- SiO2 with ATO topology at 230 K and 3.5 bar, 10% Kr/Ar feed: VASP (rev-vdW-DF2) selectivity 21.1